Computed values

compound; symmetry; case; functional; lowest zone-center optical phonon frequency (negative if imaginary) [cm⁻¹]
SrMgAg2In2; P-3m1; +4.5% shear strain between [1-100] and [0001]; PBEsol; 50.51